Computed values

Compound & Case & Functional & Remark & Result \\
\hline
TiN(111), with a full layer of O in the places of the next N, and H on one O in three, carrying the product of Mo(CO)6 → Mo(CO)5* + CO & reaction Mo(CO)5* + H2 → Mo(CO)5(H2) (which leaves the surface), slab cell with a surface area of 0.93 nm² & RPBE//r2SCAN+rVV10 & not checked against measurements; the precursor's own reaction is doubtful & barrier height measured from the adsorbed state 0.27 eV; ETS − E(separated reactants) 0.31 eV; reaction energy from the separated reactants to the adsorbed products -0.31 eV \\
hydroxylated α-cristobalite SiO₂(101) with 4.9 single silanols per nm² & reaction O-InMe2* + O3 → O-InMe(OOOMe)* (oxidant's insertion; following O-H* + InMe3 → O-InMe2* + CH4; the grafted In is bonded to one O and one OH of the surface), lateral cell area of 1.63 nm² & RPBE//r2SCAN+rVV10 & not checked against measurements; one determinant describes ozone poorly; the surface has already gained unpaired spins & ΔE‡ (from the adsorbed state) 0.10 eV \\
amorphous HfO2 with 6.7 OH per nm² & reaction O-H* + SiMe3(NMe2) → O-SiMe3* + HNMe2 (SiMe3(NMe2) = (dimethylamino)trimethylsilane), 1.19 nm² cell & r2SCAN+rVV10 & this method missed its lab check on barriers; one patch of a glass that a learned potential made & barrier height measured from the adsorbed state 0.76 eV; ETS − E(separated reactants) -0.41 eV \\
a-WO₃ surface (4.1 OH nm⁻²) representing the native oxide of tungsten & reaction O-[C5H13O2Si]* + Hf(NMe2)4 → O-Hf(NMe2)3* + [C5H13O2Si]NMe2 (Hf(NMe2)4 = tetrakis(dimethylamido)hafnium) at a full inhibitor layer of trimethoxy(propyl)silane (bound by Si(nPr)(OMe)3 + H* → SiC5H13O2* + CH4O; 2.0 per nm²), slab cell with a surface area of 1.46 nm² & optB88-vdW//r2SCAN+rVV10 & not checked against measurements; from a constrained structure, not a true saddle; its electronic state is in doubt; one patch of a glass that a learned potential made & barrier height measured from the adsorbed state 2.18 eV \\
amorphous MoO3 with 4.1 OH per nm² (a model of molybdenum's native oxide) & reaction Hf(OiPr)4 → Hf(OiPr)3* + OiPr* (Hf(OiPr)4 = tetraisopropoxohafnium), 1.46 nm² cell & rev-vdW-DF2//r2SCAN+rVV10 & r2SCAN+rVV10 missed its lab check on barriers; from a constrained structure, not a true saddle; includes a rearrangement of the surface; one patch of a glass that a learned potential made & barrier height measured from the adsorbed state 0.31 eV \\
Si0.5Ge0.5(100)-(2×1), with one F on each dimer atom & etch step F2(g) → F (on a further Ge) + F (on its neighbour Ge and a further Ge), with the surface's Ge-Ge parted (the first reaction of F2 near the Si-Ge back bond of (*Ge)(*Si)SiF2; once the site has reacted with 1 F2), at a site where one Si atom starts bonded to F at 1.59, F at 1.59, Si at 2.34, Ge at 2.38 Å, 1.22 nm² cell & rev-vdW-DF2//r2SCAN+rVV10 & r2SCAN+rVV10 missed its lab check on barriers; another bond may react more easily; one random arrangement of the alloy; the saddle may be that of another motion & barrier height measured from the adsorbed state 0.05 eV; transition-state energy vs. reactants at infinite separation -0.09 eV; reverse reaction barrier 4.44 eV; largest cumulative energy rise between any state and a later one on the reaction pathway 0.05 eV \\
H-covered Ge(110) surface, apart from the reacting sites & reaction H2O(g) → OH* + H* (dissociative adsorption) at two bonded surface atoms (bare Ge and bare Ge), lateral cell area of 1.36 nm² & HSE06-D3(BJ)//r2SCAN+rVV10 & r2SCAN+rVV10 missed its lab check on barriers & ΔE‡ (from the adsorbed state) 1.20 eV; saddle-point energy relative to the separated reactants 0.54 eV; Ea,rev 1.88 eV \\
Si(001)-(2×1):H & reaction SiHCl3(g) + H* → SiHCl2* + HCl(g) (exchange with a surface group; the two bonds swap partners) at a surface Si atom, lateral cell area of 2.36 nm² & HSE06-D3(BJ)//r2SCAN+rVV10 & not checked against measurements & ΔE‡ (from the adsorbed state) 1.91 eV; saddle-point energy relative to the separated reactants 1.46 eV; reverse barrier height with respect to the products in their adsorbed state 1.31 eV; overall energy barrier including desorption (largest rise from any state to a later one) 1.91 eV \\
β-Si3N4(0001) with 6.0 NH2 and 6.0 NH per nm² & etch step (*N)2(*NH)SiBr + HF(g) → (*N)2SiBrF···*NH2 (HF adding across the Si-N back bond (to *NH)), 1.50 nm² cell & RPBE//r2SCAN+rVV10 & r2SCAN+rVV10 missed its lab check on barriers; a higher saddle may lie on the way & barrier height ΔE‡ above the adsorbed pre-reaction complex 1.70 eV; relative TS energy (separated reactants = 0) 1.37 eV \\
adsorbate-free GaN(101̄0) & reaction B(C2H5)3(g) → B(C2H5)2* + C2H5* (dissociative adsorption; B(C2H5)2 goes to the N atom and C2H5 to the Ga atom) at two top atoms that surface each other across a trough (bare Ga and bare N), lateral cell area of 1.32 nm² & HSE06-D3(BJ)//r2SCAN+rVV10 & r2SCAN+rVV10 missed its lab check on barriers & ΔE‡ (from the adsorbed state) 0.55 eV; saddle-point energy relative to the separated reactants -1.24 eV; Ea,rev 0.81 eV; max(Ej − Ei) over all states i and later states j of the reaction path 0.55 eV \\
otherwise bare In₀.₅Ga₀.₅As(110) & reaction CH3* + H* → CH4(g) (recombinative desorption) at two bonded surface atoms (Ga-CH3 and As-H), lateral cell area of 1.46 nm² & RPBE//r2SCAN+rVV10 & r2SCAN+rVV10 missed its lab check on barriers; a higher saddle may lie on the way; one random arrangement of the alloy & ΔE‡ 1.42 eV; reverse barrier height with respect to the products in their adsorbed state 2.04 eV \\
otherwise clean Si(001)-2×1, with one Sb atom just under the site & reaction H* + H* → H2(g) (recombinative desorption) at neighbouring atoms of two dimers in one row (Si-H and Si-H), 2.36 nm² cell & rev-vdW-DF2//r2SCAN+rVV10 & r2SCAN+rVV10 missed its lab check on barriers & ΔE‡ 1.89 eV; reverse barrier height with respect to the products in their adsorbed state 0.23 eV \\
amorphous InGaZnO4 with 6.9 OH per nm² & reaction O-H* + O-SiH2(NHtBu)* → (O)2SiH2* + tBuNH2 (later ligand exchange; following O-H* + SiH2(NHtBu)2 → O-SiH2(NHtBu)* + tBuNH2; the grafted Si is bonded to one O of the surface), 1.16 nm² cell & rev-vdW-DF2//r2SCAN+rVV10 & r2SCAN+rVV10 missed its lab check on barriers; may be largely strain; one patch of a glass that a learned potential made; the saddle covers only part of the step & ΔE‡ 0.52 eV; reverse barrier height with respect to the products in their adsorbed state -0.05 eV \\
Mo(110), with half a layer of O in threefold hollows (2×1) & reaction aniline → NHPh* + H* (by N-H scission, with the H going to the surface's O), 1.12 nm² cell & RPBE//r2SCAN+rVV10 & r2SCAN+rVV10 missed its lab check on barriers & barrier height measured from the adsorbed state 0.99 eV; ETS − E(separated reactants) 1.06 eV \\
otherwise H-covered 4H-SiC(000-1) & reaction SiCl2(g) + CH3* → CH2(SiHCl2)* (insertion in a surface bond) at a surface C atom, a neighbouring C bears H, 0.98 nm² cell & HSE06-D3(BJ)//r2SCAN+rVV10 & not checked against measurements & ΔE‡ (from the adsorbed state) 1.91 eV; saddle-point energy relative to the separated reactants 1.45 eV; Ea,rev 3.18 eV; max(Ej − Ei) over all states i and later states j of the reaction path 1.91 eV \\
bare W(110) & reaction Hhfac → C5HF6O2* + H* (by C-H scission; Hhfac = hexafluoroacetylacetone (enol)), 1.13 nm² cell & optB88-vdW//r2SCAN+rVV10 & r2SCAN+rVV10 missed its lab check on barriers & barrier height measured from the adsorbed state 1.27 eV; ETS − E(separated reactants) -1.92 eV \\
hydroxylated (010) surface of β-Ga₂O₃ with terminal and bridging OH densities of 5.8 and 5.8 nm⁻², respectively & reaction O-H* + SnI4 → O-SnI3* + HI (first ligand exchange), lateral cell area of 1.37 nm² & RPBE//r2SCAN+rVV10 & r2SCAN+rVV10 missed its lab check on barriers; a higher saddle may lie on the way & activation energy from an intermediate 0.67 eV; saddle-point energy relative to the separated reactants 1.47 eV; activation energy of the reverse reaction starting from an intermediate 0.16 eV; overall energy barrier including desorption (largest rise from any state to a later one) 1.47 eV \\
model native oxide of Cu: Cu₂O(100), bridging OH coverage 5.6 per nm² & reaction O-H* + CoCp(CO)2 → O-Co(CO)2* + CpH (CoCp(CO)2 = dicarbonyl(cyclopentadienyl)cobalt), slab cell with a surface area of 1.43 nm² & rev-vdW-DF2//r2SCAN+rVV10 & r2SCAN+rVV10 missed its lab check on barriers; its electronic state is in doubt & barrier height measured from the adsorbed state 1.58 eV; ETS − E(separated reactants) 0.92 eV \\
amorphous Al₂O₃ surface with an OH density of 7.2 nm⁻² & reaction C2H5S* + H* → EtSH at a full inhibitor layer of ethanethiol (bound by EtSH + OH* → C2H5S* + H2O; 4.5 per nm²), slab cell with a surface area of 1.11 nm² & rev-vdW-DF2//r2SCAN+rVV10 & r2SCAN+rVV10 missed its lab check on layers' densities and losses; an unconfirmed saddle; one patch of a glass that a learned potential made; the slab has a lower form & energy barrier to reaction 0.85 eV \\
amorphous phase of Si₂N₂O & reaction Si-O + NH3 → Si-NH2 + H-O of one molecule with one Si-O bond, for one representative 1.64 Å Si–O bond, attacked Si coordinated by 1 O and 3 N, leaving O by 2 Si, Si–O–Si angle 114° & r2SCAN on r2SCAN+rVV10 geometries & barely checked against measurements; a learned potential made the glass; other bonds change too; probably about 0.2 eV too low, to judge by coupled cluster on molecules; includes the molecule's move from another atom, where it may react more easily; the attacked bond doesn't fully break & activation energy Ea from the lowest-energy pre-reaction state at the bond 2.49 eV \\
disordered RuO₂/Ru(0001) with 3.8 OH nm⁻², a stand-in for ruthenium's native oxide & reaction OH* + Hacac → acac* + H2O (Hacac = acetylacetone (enol)), slab cell with a surface area of 1.57 nm² & RPBE//r2SCAN+rVV10 & r2SCAN+rVV10 missed its lab check on barriers; an unconfirmed saddle; its electronic state is in doubt; one patch of a glass that a learned potential made & barrier height measured from the adsorbed state 0.40 eV; ETS − E(separated reactants) 1.06 eV \\
amorphous phase of MgSiO₃ & reaction Si-O + NH3 → Si-NH2 + H-O of one molecule with one Si-O bond, for one 1.65 Å Si–O bond chosen for a low-energy transition state, attacked Si bonded to 4 O, leaving O bonded to 1 Si and 2 Mg at 93° and 113° to that bond & rev-vdW-DF2 on r2SCAN+rVV10 geometries & barely checked against measurements; a learned potential made the glass; other bonds change too; probably about 0.2 eV too low, to judge by coupled cluster on molecules; the search is unsure in glasses with a metal; the highest of 2 saddles; includes the molecule's move from another atom, where it may react more easily & activation energy Ea from the lowest-energy pre-reaction state at the bond 1.76 eV \\
amorphous Ta₂O₅ surface with an OH density of 4.7 nm⁻² & reaction O-H* + HfCp(OMe)3 → O-Hf(C5H5)(OMe)2* + MeOH (HfCp(OMe)3 = (cyclopentadienyl)trimethoxohafnium), slab cell with a surface area of 1.27 nm² & optB88-vdW//r2SCAN+rVV10 & r2SCAN+rVV10 missed its lab check on barriers; includes a rearrangement of the surface; one patch of a glass that a learned potential made; the slab has a lower form & barrier height measured from the adsorbed state 0.44 eV \\